First-principles data

crystal, symmetry, functional, phonon-limited resistivity at 300 K [μΩ cm]
Y3RuAu2, "P4/mmm, No. 123", r2SCAN, 17.7